Calculated properties

Formula  Symmetry  Case  Functional  Average outward displacement of the defect's nearest neighbors [Å]  Maximum atomic displacement in the host lattice [Å]
rhombohedral Al3As7Ga4  R3m, rhombohedral  Ga_{As}^{0} defect (site 6 of 7), supercell size: 56 atoms  r2SCAN  0.048  0.093
trigonal AlAs3GaIn  P3m1, trigonal  V_{Al}^{0} defect, supercell size: 24 atoms  r2SCAN  -0.111  0.210
A15 SnTa3  -  V_{Sn}^{0} defect, supercell size: 32 atoms  LDA  -0.078  0.087
tetragonal GaO6SbSr2  P4/mbm, tetragonal  V_{Ga}^{0} defect, supercell size: 40 atoms  PBEsol  0.109  0.139
monoclinic Bi4CaCdO12  Pm, monoclinic  V_{O}^{0} defect (site 6 of 8), supercell size: 36 atoms  PBEsol  0.081  0.490
monoclinic BrCdS2Sb  C2/m, monoclinic  V_{Sb}^{0} defect, supercell size: 30 atoms  PBEsol  0.064  0.761
β-bismuth(I) iodide  -  V_{Bi}^{0} defect (5-fold site), supercell size: 24 atoms  PBE+D3(BJ)  -0.116  1.280
monoclinic ordered GeS0.5Te0.5  Cm, monoclinic  V_{Ge}^{0} defect (6-fold site), supercell size: 36 atoms  PBE  0.115  0.413